Calculated properties

Compound	Space group	Method	Result
Y2Ni4IrGe3	P-4m2	r2SCAN meta-GGA	N(EF) including spin-orbit coupling 0.80 per eV per atom
V2Ir9Zn	P4/mmm, No. 123	r2SCAN meta-GGA	N(EF) including spin-orbit coupling 0.76 per eV per atom; SOC-corrected cohesive energy 6.06 eV per atom
Sr8Pd3Pt2	Cmmm, No. 65	r2SCAN meta-GGA	N(EF) including spin-orbit coupling 0.13 per eV per atom
Sc2PtSi	Amm2, No. 38	r2SCAN meta-GGA	N(EF) including spin-orbit coupling 0.47 per eV per atom; SOC-corrected cohesive energy 5.54 eV per atom
Ni7AlSb2As2	I4/mmm, No. 139	r2SCAN meta-GGA	N(EF) including spin-orbit coupling 0.33 per eV per atom
LiPb2Br6	Pnnm, No. 58	r2SCAN+rVV10	N(EF) including spin-orbit coupling 0.64 per eV per atom
Ca3Ir4Ge4	Immm, No. 71	r2SCAN meta-GGA	N(EF) including spin-orbit coupling 0.40 per eV per atom
Ho3Ag4Sn4	Immm, No. 71	r2SCAN meta-GGA	N(EF) including spin-orbit coupling 0.21 per eV per atom
Sr2CaLaIr	P4/mmm, No. 123	r2SCAN meta-GGA	N(EF) including spin-orbit coupling 0.74 per eV per atom
La3Pt4Ga2	C2/m	r2SCAN meta-GGA	N(EF) including spin-orbit coupling 0.56 per eV per atom
Ti5AlSb2	I4/mcm, No. 140	r2SCAN meta-GGA	N(EF) including spin-orbit coupling 0.69 per eV per atom
Ti2Pd5Pt5	C2/m, No. 12	r2SCAN meta-GGA	N(EF) including spin-orbit coupling 0.73 per eV per atom
LaCo4Sn12	Im-3	r2SCAN meta-GGA	N(EF) including spin-orbit coupling 0.50 per eV per atom
BaIr2Zn2B	P4/mmm, No. 123	r2SCAN meta-GGA	N(EF) including spin-orbit coupling 0.35 per eV per atom
Sc2FeIr5B2	P4/mbm, No. 127	r2SCAN meta-GGA	N(EF) including spin-orbit coupling 0.25 per eV per atom; SOC-corrected cohesive energy 6.49 eV per atom
Mg2WRh3	P4/mmm, No. 123	r2SCAN meta-GGA	N(EF) including spin-orbit coupling 0.63 per eV per atom; SOC-corrected cohesive energy 4.81 eV per atom
Fe5Rh6Pt	Cmmm, No. 65	r2SCAN meta-GGA	N(EF) including spin-orbit coupling 0.48 per eV per atom; SOC-corrected cohesive energy 5.16 eV per atom
Ti3Sb	Cmcm, No. 63	r2SCAN meta-GGA	N(EF) including spin-orbit coupling 0.65 per eV per atom
Ca2Pt7AlSi3	I-4m2, No. 119	r2SCAN meta-GGA	N(EF) including spin-orbit coupling 0.23 per eV per atom; SOC-corrected cohesive energy 5.39 eV per atom
La2MgAu3Al4	P-4m2, No. 115	r2SCAN meta-GGA	N(EF) including spin-orbit coupling 0.45 per eV per atom
Ir2Ga	Cmc2_1, No. 36	r2SCAN meta-GGA	N(EF) including spin-orbit coupling 0.69 per eV per atom
BaAg2BiS4	I-42m, No. 121	r2SCAN+rVV10	N(EF) including spin-orbit coupling 0.24 per eV per atom
Y4PtPSe2	P2/m	r2SCAN meta-GGA	N(EF) including spin-orbit coupling 0.59 per eV per atom
HgSbAs	P3m1, No. 156	r2SCAN+rVV10	N(EF) including spin-orbit coupling 0.28 per eV per atom
Li4Au2PbSn	P-4m2	r2SCAN meta-GGA	N(EF) including spin-orbit coupling 0.26 per eV per atom
YPu2Br6	C2/m	r2SCAN+rVV10	N(EF) including spin-orbit coupling 0.82 per eV per atom
Ca2AuZnSn2	P-6m2, No. 187	r2SCAN meta-GGA	N(EF) including spin-orbit coupling 0.49 per eV per atom
Hf5Ru4Zn	P4/mmm, No. 123	r2SCAN meta-GGA	N(EF) including spin-orbit coupling 0.16 per eV per atom; SOC-corrected cohesive energy 6.34 eV per atom
Ti2CrAu	P4/mmm, No. 123	r2SCAN meta-GGA	N(EF) including spin-orbit coupling 0.75 per eV per atom
Y2AuGe3	Fmmm, No. 69	r2SCAN meta-GGA	N(EF) including spin-orbit coupling 0.31 per eV per atom
HfCr2	Cmcm	r2SCAN meta-GGA	N(EF) including spin-orbit coupling 0.64 per eV per atom; SOC-corrected cohesive energy 4.24 eV per atom
Pd6AuGe	P4/mmm, No. 123	r2SCAN meta-GGA	N(EF) including spin-orbit coupling 0.69 per eV per atom